{"formula": "initially clean m-HfO2(001) after O → 2 F exchange at 8.5 O/nm² (rearranged structure)", "case": "1.05 nm² slab cell", "xc": "r2SCAN+rVV10", "remark": "a rebuilt layer, which a real surface needn't reach", "Q_Bader (mean, before modification) of surface Hf that ends up bonded to 4 added F [e]": 2.65, "final-state mean Bader charge of surface hafnium bonded to 4 added F [e]": 2.82, "initial mean bond distance to back-bonded O neighbors, intact bonds, for surface Hf that takes up 4 added F [Å]": 2.158, "d_bb(Hf–O), mean over intact back bonds, after modification, surface Hf bonded to 4 added F [Å]": 2.175}